monoclinic bismuth manganite (space group C2/c, monoclinic) by optB88-vdW (remark: the same as without the splitting, since it is a metal in optB88-vdW) -> highest zone-centre mode frequency (LO/TO splitting included) 516 1/cm
sylvanite (AgAuTe4) by vdW-DF3-opt2 (remark: the same as without the splitting, since it is a metal in vdW-DF3-opt2) -> highest zone-centre mode frequency (LO/TO splitting included) 162 1/cm
1T-zirconium disulfide by PBE0 -> highest zone-centre mode frequency (LO/TO splitting included) 359 1/cm
mercurous chloride (HgCl) (space group I4/mmm, tetragonal) by PBE -> highest zone-centre mode frequency (LO/TO splitting included) 284 1/cm
MgFe2O4 (space group Imma) by AM05 (remark: the same as without the splitting, since it is a metal in AM05) -> highest zone-centre mode frequency (LO/TO splitting included) 618 1/cm
3C-SiC (space group F-43m) by PBE0 -> highest zone-centre mode frequency (LO/TO splitting included) 998 1/cm, zone-centre longitudinal optic mode frequency 998 1/cm [measured: zone-centre LO phonon 970 cm⁻¹ (β)]
Cu2ZnSnSe4 (space group I-42m) by RPBE (remark: the same as without the splitting, since it is a metal in RPBE) -> highest zone-centre mode frequency (LO/TO splitting included) 206 1/cm
double perovskite Cs2NaFeCl6 (space group Fm-3m) by PBE+U -> highest zone-centre mode frequency (LO/TO splitting included) 274 1/cm
rock-salt PbSe (space group Fm-3m) by r2SCAN0 -> highest zone-centre mode frequency (LO/TO splitting included) 156 1/cm, zone-centre longitudinal optic mode frequency 156 1/cm [measured: zone-centre LO phonon 133 cm⁻¹ (NaCl type, 300 K)]
scheelite strontium tungstate (space group I41/a, tetragonal) by r2SCAN0 -> highest zone-centre mode frequency (LO/TO splitting included) 975 1/cm
rock-salt europium selenide by PBEsol (remark: the same as without the splitting, since it is a metal in PBEsol) -> highest zone-centre mode frequency (LO/TO splitting included) 150 1/cm [measured: zone-centre LO phonon 182 cm⁻¹ (face centered cubic)]
spinel CdCr2O4 (space group Fd-3m) by revPBE+D3 -> highest zone-centre mode frequency (LO/TO splitting included) 662 1/cm